DFT results

crystal, space group, case, theory, remark, result
MoP (molybdenum monophosphide), P-6m2, "WC-type, (0001)[1-100] shear, other stress components relaxed", RPBE, -, τ_true(γ = 19.2%) 19.7 GPa; τ_true(γ = 21%) 19.0 GPa
AuAl₂ (gold dialuminide), Fm-3m, "fluorite phase, (111)[11-2] shear deformation with the remaining strain components free to relax", GGA-PBEsol, past the first instability in r2SCAN, τ_true(γ = 21%) 8.74 GPa; τ_true(γ = 24.5%) 9.22 GPa; τ_true(γ = 26.9%) 9.44 GPa; τ_true(γ = 28%) 9.42 GPa; τ_true(γ = 29.8%) 9.14 GPa; τ_true(γ = 31.5%) 8.77 GPa
Al₃Sc (scandium trialuminide), Pm-3m, "L1₂ structure, superimposed hydrostatic tension of 2 GPa, (111)[11-2] shear, other stresses relaxed, stress and strain relative to the dilated cell", GGA-PBEsol, -, τ_true(γ = 1.4%) 1.03 GPa; τ_true(γ = 3.5%) 2.46 GPa; τ_true(γ = 7%) 4.40 GPa; τ_true(γ = 10.5%) 5.51 GPa; τ_true(γ = 12.2%) 5.64 GPa; τ_true(γ = 13.1%) 5.66 GPa
CoAl, Pm-3m, "in shear on (112) along [-1-11], other stresses relaxed", GGA-PBEsol, -, τ_true(γ = 42%) 12.3 GPa; τ_true(γ = 45.5%) 11.7 GPa
NbAl₃ (niobium trialuminide), I4/mmm, "D0₂₂, (001)[110] shear, other stress components relaxed", RPBE, past the first instability in r2SCAN, τ_true(γ = 21%) 15.6 GPa; τ_true(γ = 24.5%) 15.9 GPa; τ_true(γ = 28%) 15.6 GPa; τ_true(γ = 31.5%) 15.3 GPa
Fe (elemental iron), Im-3m, "shear plane (110), shear direction [001], remaining stresses zero", RPBE, functionals differ widely for this metal, τ_true(γ = 1.4%) 1.18 GPa; τ_true(γ = 3.5%) 2.79 GPa; τ_true(γ = 7%) 5.24 GPa; τ_true(γ = 10.5%) 7.85 GPa; τ_true(γ = 14%) 10.6 GPa; τ_true(γ = 17.5%) 12.9 GPa
SiC (carborundum), F-43m, "shear plane (110), shear direction [1-10], remaining stresses zero", GGA-PBEsol, -, τ_true(γ = 42%) 34.1 GPa; τ_true(γ = 45.5%) 35.3 GPa; τ_true(γ = 49%) 36.2 GPa; τ_true(γ = 52.5%) 35.3 GPa
Cu₃Sn, Pmmn, "D0a, axes ordered b < c < a, shear system (010)[001] with the remaining five stress components relaxed", r²SCAN, -, τ_true(γ = 13.1%) 4.66 GPa; τ_true(γ = 14%) 4.42 GPa
Mo₃Al, Pm-3n, "Cr₃Si-type, (011)[100] shear, other stress components relaxed", GGA-PBEsol, -, τ_true(γ = 1.4%) 1.56 GPa; τ_true(γ = 3.5%) 3.89 GPa; τ_true(γ = 7%) 7.70 GPa; τ_true(γ = 10.5%) 11.3 GPa; τ_true(γ = 14%) 14.7 GPa; τ_true(γ = 17.5%) 17.8 GPa
InP (indium monophosphide), F-43m, "ordered alloy with Al substituting for 1 of 8 In atoms, neutral In₇AlP₈ supercell, space group F-43m, (111)[11-2] shear, all other stress components relaxed", r²SCAN, -, τ_true(γ = 21%) 3.95 GPa; τ_true(γ = 24.5%) 4.28 GPa; τ_true(γ = 28%) 4.55 GPa; τ_true(γ = 31.5%) 4.77 GPa; τ_true(γ = 35%) 4.92 GPa; τ_true(γ = 38.5%) 4.99 GPa
GaSb (gallium(III) antimonide), F-43m, "shear plane (110), shear direction [001], remaining stresses zero", r²SCAN, -, τ_true(γ = 1.4%) 0.61 GPa; τ_true(γ = 3.5%) 1.52 GPa; τ_true(γ = 7%) 3.01 GPa; τ_true(γ = 10.5%) 4.46 GPa; τ_true(γ = 14%) 5.74 GPa; τ_true(γ = 17.5%) 6.91 GPa
Cu₆Sn₅, C2/c, "η′-phase structure, axes b < c < a, β = 98°, in shear on (110) along [-110], other stresses relaxed", GGA-PBEsol, -, τ_true(γ = 19.2%) 6.21 GPa; τ_true(γ = 21%) 6.16 GPa; τ_true(γ = 24.5%) 3.95 GPa
HfB₂ (hafnium diboride), P6/mmm, "AlB₂-type, (0001)[1-100] shear, other stress components relaxed", GGA-PBEsol, -, τ_true(γ = 21%) 42.6 GPa
ZrC (zirconium(IV) carbide), Fm-3m, "shear plane (001), shear direction [110], remaining stresses zero", GGA-PBEsol, -, τ_true(γ = 21%) 26.0 GPa; τ_true(γ = 24.5%) 27.3 GPa; τ_true(γ = 28%) 27.5 GPa; τ_true(γ = 31.5%) 26.7 GPa
ZnS (zinc monosulfide), F-43m, "shear plane (111), shear direction [11-2], remaining stresses zero", RPBE, -, τ_true(γ = 21%) 3.62 GPa; τ_true(γ = 24.5%) 3.96 GPa; τ_true(γ = 28%) 4.27 GPa; τ_true(γ = 31.5%) 4.53 GPa; τ_true(γ = 35%) 4.78 GPa; τ_true(γ = 38.5%) 5.01 GPa
CoSi₂ (cobalt disilicide), Fm-3m, "fluorite phase, (111)[1-10] shear deformation with the remaining strain components free to relax", r²SCAN, -, τ_true(γ = 1.4%) 0.86 GPa; τ_true(γ = 3.5%) 2.16 GPa; τ_true(γ = 7%) 4.23 GPa; τ_true(γ = 10.5%) 5.93 GPa
Nb (columbium), Im-3m, "shear plane (110), shear direction [001], remaining stresses zero", r²SCAN, the structure may change to another form before the highest stress; past the first instability in r2SCAN, τ_true(γ = 35%) 15.7 GPa; τ_true(γ = 38.5%) 16.2 GPa; τ_true(γ = 40.2%) 16.0 GPa; τ_true(γ = 42%) 15.5 GPa
Sn (elemental tin), I4₁/amd, "white-tin-type structure, (010)[100] shear, other stresses relaxed", GGA-PBEsol, the structure may change to another form before the highest stress, τ_true(γ = 7.9%) 1.49 GPa; τ_true(γ = 8.3%) 1.55 GPa; τ_true(γ = 8.8%) 1.61 GPa; τ_true(γ = 10.5%) 1.81 GPa; τ_true(γ = 12.2%) 1.94 GPa; τ_true(γ = 14%) 2.00 GPa
VAl₃ (vanadium trialuminide), I4/mmm, "D0₂₂, (001)[110] shear, other stress components relaxed", GGA-PBEsol, past the first instability in r2SCAN, τ_true(γ = 21%) 16.8 GPa; τ_true(γ = 24.5%) 16.9 GPa; τ_true(γ = 28%) 16.6 GPa; τ_true(γ = 31.5%) 16.5 GPa
PtAl₂ (platinum dialuminide), Fm-3m, "fluorite phase, (001)[100] shear deformation with the remaining strain components free to relax", RPBE, past the first instability in r2SCAN, τ_true(γ = 8.8%) 2.85 GPa
GaAs, F-43m, "ordered alloy with Si on 1 of 8 As sites, neutral Ga8As7Si cell of symmetry F-43m, in shear on (111) along [11-2], other stresses relaxed", r²SCAN, -, τ_true(γ = 42%) 6.08 GPa
Ru₂Al₃, I4/mmm, "Os₂Al₃-type, (110)[1-10] shear, other stress components relaxed", r²SCAN, -, τ_true(γ = 18.6%) 17.1 GPa; τ_true(γ = 19.2%) 17.0 GPa; τ_true(γ = 20.1%) 16.5 GPa; τ_true(γ = 21%) 15.8 GPa
RuSi (ruthenium monosilicide), Pm-3m, "relaxed shear on the (110) plane in the [001] direction at a fixed hydrostatic pressure of −2 GPa, stress and strain measured from equilibrium at that pressure", r²SCAN, past the first instability in r2SCAN, τ_true(γ = 14%) 12.3 GPa; τ_true(γ = 17.5%) 14.5 GPa; τ_true(γ = 21%) 15.7 GPa; τ_true(γ = 24.5%) 16.2 GPa; τ_true(γ = 28%) 16.3 GPa; τ_true(γ = 31.5%) 16.2 GPa
WC, P-6m2, "WC-type structure, in shear on (11-22) along [11-2-3], other stresses relaxed", RPBE, -, τ_true(γ = 1.4%) 4.20 GPa; τ_true(γ = 3.5%) 10.3 GPa; τ_true(γ = 7%) 19.9 GPa; τ_true(γ = 10.5%) 28.7 GPa; τ_true(γ = 14%) 36.4 GPa; τ_true(γ = 17.5%) 43.1 GPa
NiSi₂ (nickel disilicide), Fm-3m, "fluorite phase, (111)[11-2] shear deformation with the remaining strain components free to relax", RPBE, -, τ_true(γ = 21%) 9.57 GPa; τ_true(γ = 23.9%) 10.8 GPa; τ_true(γ = 24.5%) 10.9 GPa; τ_true(γ = 25.4%) 10.7 GPa; τ_true(γ = 26.2%) 10.2 GPa; τ_true(γ = 28%) 8.83 GPa
ZnTe (zinc telluride), F-43m, "shear plane (111), shear direction [11-2], remaining stresses zero", GGA-PBEsol, -, τ_true(γ = 1.4%) 0.26 GPa; τ_true(γ = 3.5%) 0.63 GPa; τ_true(γ = 7%) 1.17 GPa; τ_true(γ = 10.5%) 1.64 GPa; τ_true(γ = 14%) 2.02 GPa; τ_true(γ = 17.5%) 2.33 GPa
BN, P63/mmc, "layered hexagonal structure, in shear on (0001) along [2-1-10], other stresses relaxed", optB88-vdW, -, τ_true(γ = 1.4%) 0.07 GPa; τ_true(γ = 3.5%) 0.18 GPa; τ_true(γ = 7%) 0.31 GPa; τ_true(γ = 8.8%) 0.34 GPa; τ_true(γ = 10.5%) 0.35 GPa; τ_true(γ = 11.5%) 0.36 GPa
ZrO2, Pca21, "polar orthorhombic structure, axes b < c < a, in shear on (110) along [001], other stresses relaxed", r²SCAN, "past the peak, where the crystal may have given way", τ_true(γ = 8.3%) 5.35 GPa
NbN (niobium(III) nitride), Fm-3m, "shear plane (110), shear direction [001], remaining stresses zero", GGA-PBEsol, "in r2SCAN the structure is unstable, or nearly so, even before it's strained", τ_true(γ = 1.4%) 0.98 GPa; τ_true(γ = 3.5%) 2.66 GPa; τ_true(γ = 7%) 6.00 GPa; τ_true(γ = 10.5%) 8.75 GPa; τ_true(γ = 14%) 10.8 GPa; τ_true(γ = 15.8%) 11.2 GPa
Pd2Si, P-62m, "Fe2P-type structure, in shear on (11-20) along [0001], other stresses relaxed", GGA-PBEsol, -, τ_true(γ = 1.4%) 1.53 GPa; τ_true(γ = 3.5%) 3.78 GPa; τ_true(γ = 7%) 7.34 GPa; τ_true(γ = 10.5%) 10.4 GPa; τ_true(γ = 12.2%) 11.4 GPa; τ_true(γ = 14%) 12.3 GPa
TiAl (titanium monoaluminide), P4/mmm, "L1₀ structure, shear on the (001) plane in the [100] direction, all other stress components relaxed", GGA-PBEsol, -, τ_true(γ = 1.4%) 1.68 GPa; τ_true(γ = 3.5%) 4.17 GPa; τ_true(γ = 7%) 8.09 GPa; τ_true(γ = 10.5%) 11.5 GPa; τ_true(γ = 14%) 14.1 GPa; τ_true(γ = 17.5%) 15.8 GPa
CdS (cadmium monosulfide), P6₃mc, "wurtzite-type, sheared along [2-1-10] on (0001) with the remaining stresses relaxed to zero", RPBE, -, τ_true(γ = 21%) 2.68 GPa; τ_true(γ = 24.5%) 2.93 GPa; τ_true(γ = 28%) 3.08 GPa; τ_true(γ = 31.5%) 3.10 GPa; τ_true(γ = 33.2%) 3.05 GPa; τ_true(γ = 35%) 2.96 GPa